{"compound": "Ag5BiSeS3", "space_group": "P21", "method": "r2SCAN+rVV10", "E_form [eV atom⁻¹]": -0.20}
{"compound": "Sr2WO4S", "space_group": "P2/c", "method": "DFT (r2SCAN)", "E_form [eV atom⁻¹]": -2.71}